## Al2CS (R3m), +1% [11-20] uniaxial strain
PBE0 results
calculated smallest valence-to-conduction band gap at the same k-point: 3.341 eV

## Cd2Zn2SeSTe2 (P3m1)
PET-OMat-S (machine-learned potential) results
K_0: 45 GPa

## W2TeO9 (Cmmm), -3.6% uniaxial deformation along [001], cell otherwise fixed
HSE06@PBE results
calculated bandgap: 2.37 eV

## HfZr2SiO8 (C2/m), -2% [100] uniaxial strain
PBEsol results
mean atomic volume: 11.2 Å3/atom

## Mn2CuZn (P4/mmm)
LDA (VWN) results
remark: not the ground state
N(E) within ~0.2 eV of E_F: 0.980 states/eV per atom
mean Fermi velocity ⟨v_F⟩: 2.378 10⁵ m/s
spin polarization near E_F: -60.59 %
largest atomic spin magnetic moment: 3.143 μB

## Al3In (I4/mmm), under biaxial strain of -2% in the (001) plane
LDA results
remark: doubtful: the k-mesh, or the interpolation on it, may be too coarse
lowest zone-center optical phonon frequency (negative if imaginary): 107.0 1/cm

## SnSi2O6 (C222)
r2SCAN results
E_f: -2.46 eV/atom

## InGaAl2O6 (R3)
HSE06@PBE results
calculated bandgap: 4.98 eV